DFT-r2SCAN run on silicon carbide (#186), 4H polytype, (0001) biaxial tension, equal in-plane strains, zero stress normal to the plane finished: interatomic distance of the most elongated Si-C neighbor pair at 22% applied biaxial strain = 2.249 Å, interatomic distance of the most elongated Si-C neighbor pair at 24% applied biaxial strain = 2.284 Å, interatomic distance of the most elongated Si-C neighbor pair at 26% applied biaxial strain = 2.318 Å